r2SCAN+rVV10 run on Ag₄FrCl₇ (space group No. 71) finished: orbital-resolved DOS at EF for Ag 4d (eV⁻¹ per Ag atom) = 0.68, orbital-resolved DOS at EF for Cl 3p (eV⁻¹ per Cl atom) = 0.55
r²SCAN run on Rh₂MgSc (space group No. 123) (remark: metallic, and in good metals electrons carry most of the heat) finished: Pugh's ratio B/G = 2.12, vl = 5.57 km/s, shear wave velocity = 3.00 km/s, average sound velocity = 3.35 km/s, θ_Debye = 399 K, amorphous limit of the lattice thermal conductivity = 1.0 W/mK
r²SCAN run on Ca6In5Sn (space group Cmmm) finished: enthalpy of formation = -0.60 eV atom⁻¹
r2SCAN+rVV10 run on barium sulfide (space group No. 221) finished: energy offset between the first and second valence bands = 0.00 eV
r2SCAN+rVV10 run on Pu₂NaKBr₈ (space group No. 10) finished: total magnetic moment per atom = 0.00 μB/atom
r2SCAN+rVV10 run on C₄H₈ClN₅ (space group No. 2) finished: C 2p orbital occupancy per atom = 2.3, carbon 2p band centre (filled states only, valence band top at zero) = -5.59 eV, H 1s orbital occupancy per atom = 0.6, hydrogen 1s band centre (filled states only, valence band top at zero) = -6.34 eV, N 2p orbital occupancy per atom = 3.9, nitrogen 2p band centre (filled states only, valence band top at zero) = -4.82 eV
HSE run on MnCo₃Li₄O₈ (space group No. 2) finished: calculated band gap = 2.82 eV
r2SCAN+rVV10 run on Ba2CuAuN (space group P4/mmm) finished: plasma frequency = 3.85 eV, vF,rms = 4.63 ×10⁵ m/s, figure of merit ρ0λ = 17.2 ×10⁻¹⁶ Ω m², plasma frequency along the direction where it is lowest = 3.46 eV, largest principal plasma frequency = 4.52 eV, ρ × λ (best axis) = 12.0 ×10⁻¹⁶ Ω m²
r²SCAN run on Al₃MoV₁₂ (space group No. 47) finished: density ρ = 5.96 g/cm³
HSE run on V₂CuRa₂F₁₂ (space group No. 1) finished: maximum absolute site-projected moment within V spheres = 1.51 μB, maximum absolute site-projected moment within Cu spheres = 0.81 μB
r²SCAN run on CsPbNpO6 (space group Imma) finished: hole effective mass along b = 1.8 m_0, m*h,a = 2.5 m_0, hole effective mass along the c axis = 3.9 m_0
r²SCAN run on La2AgAuGe2 (space group P-6m2) finished: DOS at EF = 0.16 per eV per atom
r²SCAN run on RhAgCaF₆ (space group No. 102) finished: electron effective mass in the ab plane = 5.1 m_0, effective electron mass in the c direction = 30 m_0
r2SCAN+rVV10 run on RuLi₂Br₆ (space group No. 162) finished: electron effective mass mn* (density of states) = 7.0 m_0, NC (300 K) = 4.6e+20 cm⁻³, energy of the next same-spin conduction band above the lowest conduction band = 0.01 eV, effective mass of holes = 2.5 m_0, effective hole mass for density of states calculations = 2.3 m_0, effective density of states at the valence band edge at 300 K = 8.7e+19 cm⁻³
r²SCAN run on TiRb₂F₈ (space group No. 12) finished: Ti quadrupolar coupling constant CQ (absolute value) = 10.1 MHz, highest nuclear quadrupole resonance frequency of titanium = 2.15 MHz
r²SCAN run on FeYC₂ (space group No. 38) finished: enthalpy of formation = -0.28 eV atom⁻¹
r2SCAN+rVV10 run on HgCs₂I₂F₂ (space group No. 139) finished: C11 = 36.4 GPa, C12 = 27.0 GPa, C13 = 5.2 GPa, C33 = 37.8 GPa, C44 = 2.0 GPa, C66 = 24.4 GPa
r²SCAN run on BeCsAsO₄ (space group No. 33) finished: C44 = 46.5 GPa, C55 = 24.6 GPa, C66 = 42.3 GPa
HSE run on C8H7Br2NO (space group P21/c) finished: calculated direct band gap = 2.97 eV, calculated band gap with SOC = 2.94 eV
r²SCAN run on GaNi₂Sc₃ (space group No. 123) finished: spectral reflectance R(λ) at 450 nm = 42 %, spectral reflectance R(λ) at 550 nm = 43 %, spectral reflectance R(λ) at 633 nm = 44 %, spectral reflectance R(λ) at 650 nm = 44 %
r2SCAN+U run on Ni₃LiNa₂O₆ (space group No. 2) finished: mean Bader atomic volume of sodium = 7.0 Å^3, mean Bader atomic volume of lithium = 3.3 Å^3, mean Bader atomic volume of nickel = 7.7 Å^3, mean Bader atomic volume of oxygen = 12.1 Å^3
r²SCAN run on AgMgY₂ (space group No. 225) finished: Y 4d orbital occupancy per atom = 2.3, centroid of the occupied Y 4d PDOS (EF = 0) = -1.45 eV, Ag 4d orbital occupancy per atom = 9.7, centroid of the occupied Ag 4d PDOS (EF = 0) = -4.92 eV
r²SCAN run on FeRh3Ga2 (space group P-3m1) finished: total magnetic moment per atom = 0.73 μB/atom
r²SCAN run on RhHfSr (space group No. 129) finished: density of states at the Fermi level with spin-orbit coupling = 0.89 per eV per atom
r2SCAN+U run on Ni₂LiP₃O₁₀ (space group No. 11) finished: effective hole mass along a direction 2° from the a axis = 2.3 m_0, hole effective mass along b = 4.2 m_0, hole effective mass at 2 degrees from the direction perpendicular to the ab plane = 35 m_0
r²SCAN run on Y₂LiNaS₄ (space group No. 74) finished: mean Bader atomic volume of sodium = 8.8 Å^3, mean Bader atomic volume of lithium = 4.2 Å^3, mean Bader atomic volume of yttrium = 14.2 Å^3, mean Bader atomic volume of sulfur = 32.9 Å^3
r2SCAN+rVV10 run on NaPuCl6 (space group Fm-3m) finished: enthalpy of formation = -1.77 eV atom⁻¹
HSE run on VTaAg₆Se₈ (space group No. 115) finished: calculated band gap with SOC = 1.64 eV
r2SCAN+rVV10 run on BiMgSr₂P (space group No. 36) finished: bandgap pressure coefficient αP = -48.4 meV/GPa, calculated change in band gap per unit volumetric strain = 1.88 eV, calculated hydrostatic deformation potential of the lowest direct gap (dE/d ln V) = 1.37 eV, bulk modulus under hydrostatic loading = 38.8 GPa
r2SCAN+rVV10 run on LaSr₂Se₃ (space group No. 164) finished: visible transmittance T_vis at a film thickness of 10 nm = 85 %, width of the energy range where the principal components of Re ε differ in sign = 0.48 eV, average interband ε₂ between 800 and 2500 nm = 4.6
r²SCAN run on SrMg6Ga4 (space group P-6m2) finished: unscreened plasma energy of the conduction electrons = 3.98 eV, minimum principal-axis bare plasma energy ħω_p,min = 3.70 eV, energy of the lowest-lying plasmon = 12.21 eV, plasmonic quality factor −ε1/ε2 at 633 nm = 0.14, solar-weighted absorptance of an optically thick sample = 32 %, visible transmittance T_vis at a film thickness of 10 nm = 12 %
r²SCAN run on Al₃Ni₆Mg (space group No. 11) finished: average net Bader charge per Mg atom = 1.58 e, average net Bader charge per Ni atom = -1.23 e, average net Bader charge per Al atom = 1.94 e